{"formula": "ScInAlN3", "sg": "P3m1", "case": "point defect V_N^{0} (next to 3 In and 1 Sc), supercell size: 48 atoms", "xc": "DFT-r2SCAN", "average outward displacement of the defect's nearest neighbors [Å]": -0.095, "displacement d_max of the most displaced host atom [Å]": 0.114}
{"formula": "HfZrSe2Te2", "sg": "P-3m1", "xc": "HSE12s", "electronic density of states near the Fermi level (within about 0.4 eV) [states/eV per atom]": 0.090}
{"formula": "V3Se2S2", "sg": "Cm", "xc": "MACE-MPA-0 (machine-learned potential)", "vt (polycrystal) [km s⁻¹]": 3.155, "Debye temperature from elastic constants [K]": 404.4}
{"formula": "NaHgPS4", "sg": "I-4", "case": "(100) surface, 9.5 Å film", "xc": "DFT (LDA)", "remark": "doubtful: the cells may differ in a second way, such as a distortion that only some of them made, so their differences needn't come from the stated change", "E_vac − E_VBM [eV]": 5.63}
{"formula": "Mo2Se3Te", "case": "I substituting for Se (site 2 of 3) in a sheet, 1 in 18", "xc": "DFT-PBEsol", "remark": "doubtful", "vacuum work function [eV]": 4.12}
{"formula": "SrCaZnAs2 (010) surface", "sg": "Cmc21", "case": "8.2-Å-thick slab", "xc": "PET-MAD-S 1.6 (machine-learned potential)", "γ_surf [J/m^2]": 0.85}
{"formula": "Mo2GaC MAX phase (10-10) surface", "case": "7.9-Å-thick slab", "experiment": "bulk Mo2GaC (MAX phase, P63/mmc): band gap = 0 eV (a metal, no gap)", "xc": "HISS", "computed band gap [eV]": 0.00}
{"formula": "3C-silicon carbide", "sg": "F-43m", "case": "point defect Nb_Si, 1-in-27 replacement", "experiment": "undoped SiC (cubic, F-43m): band gap = 2.39 eV (300 K)", "xc": "DFT-HSE06", "computed widest gap in the density of states around EF [eV]": 2.159, "computed energy separation between the highest filled and lowest empty states [eV]": 0.000}
{"formula": "Te3As4", "sg": "C2/m", "xc": "rev-vdW-DF2", "a-axis lattice constant [Å]": 6.972, "b-axis lattice constant [Å]": 4.032, "lattice constant c [Å]": 13.11, "ρ_calc [g cm⁻³]": 6.247, "avg. NN distance rNN [Å]": 2.805, "mean bond length at the As site for 3-fold coordination [Å]": 2.742}
{"formula": "Y2HfP3 (001) surface", "sg": "I4/mmm", "case": "16.3-Å-thick slab", "xc": "DFT-PBEsol", "electronic density of states near the Fermi level (within about 0.2 eV) [states/eV per atom]": 0.302}
{"formula": "ScAg8", "sg": "I4/mmm", "case": "point defect V_Ag^{0} (next to 11 Ag and 1 Sc), supercell size: 27 atoms", "xc": "DFT-HSE06", "electronic density of states near the Fermi level (within about 0.4 eV) [states/eV per atom]": 0.373}
{"formula": "WRh3 (100) surface", "sg": "I4/mmm", "case": "7.6-Å-thick slab", "xc": "DFT-PBEsol", "γ_surf [J/m^2]": 3.07}
{"formula": "Ni2Se3 (10-11) surface", "sg": "R-3c", "case": "7.5-Å-thick slab", "xc": "AM05", "vacuum work function [eV]": 5.05}
{"formula": "SrPbSe2 (110) surface", "sg": "P4/mmm", "case": "9.2-Å-thick slab", "xc": "DFT-HSE06", "avg. NN distance rNN [Å]": 3.055, "film thickness (nucleus to nucleus) [Å]": 6.203, "shortest interatomic distance [Å]": 2.963}
{"formula": "In2Ga2As3Sb", "sg": "Pmm2", "case": "point defect Hg_Ga (next to 4 As), 1-in-8 replacement", "xc": "DFT-r2SCAN", "computed energy separation between the highest filled and lowest empty states [eV]": 0.000}
{"formula": "Cd3S2Te", "sg": "P3m1", "case": "point defect Cd_Te^{0}, supercell size: 24 atoms", "xc": "DFT-PBEsol", "remark": "doubtful", "net spin magnetization integrated over the cell [μB]": 0.121, "largest single-site spin moment (m_max) [μB]": 0.009}